## silanol-terminated SiO2(101) in the α-cristobalite structure, αOH = 4.9 OH/nm² (single silanols only), reaction Sn-O-H* + Hf(NMe2)4 → Sn-O-Hf(NMe2)3* + HNMe2 (next cycle's ligand exchange; following O-H* + SnCl4 → O-SnCl3* + HCl and then O-SnCl3* + H2O → O-SnCl2(OH)* + HCl and then O-SnCl2(OH)* + H2O → O-SnCl(OH)2* + HCl and then O-SnCl(OH)2* + H2O → O-Sn(OH)3* + HCl; the grafted Sn is bonded to one O and one OH of the surface), 1.63 nm² cell
transition-state theory on RPBE//r2SCAN+rVV10 results
remark: r2SCAN+rVV10 missed its lab check on barriers; a lower path may exist; other bonds change too; the products lie above the transition state
base-10 logarithm of the rate constant (s⁻¹) at 100 °C, with the adsorbed state as the initial state: 11.2
base-10 logarithm of the rate constant (s⁻¹) at 200 °C, with the adsorbed state as the initial state: 11.6
base-10 logarithm of the rate constant (s⁻¹) at 300 °C, with the adsorbed state as the initial state: 11.8
base-10 logarithm of the rate constant (s⁻¹) at 400 °C, with the adsorbed state as the initial state: 11.9

## clean Si(001)-2×1, reaction PH3(g) → PH2* + H* (dissociative adsorption) at neighbouring atoms of two dimers in one row (bare Si and bare Si), 2.36 nm² cell
transition-state theory on rev-vdW-DF2//r2SCAN+rVV10 results
remark: r2SCAN+rVV10 missed its lab check on barriers; the path was followed in a higher electronic state
base-10 logarithm of the rate constant (s⁻¹) at 400 °C, with the adsorbed state as the initial state: 10.1
base-10 logarithm of the rate constant (s⁻¹) at 600 °C, with the adsorbed state as the initial state: 10.6
base-10 logarithm of the rate constant (s⁻¹) at 800 °C, with the adsorbed state as the initial state: 11.0
base-10 logarithm of the rate constant (s⁻¹) at 1000 °C, with the adsorbed state as the initial state: 11.3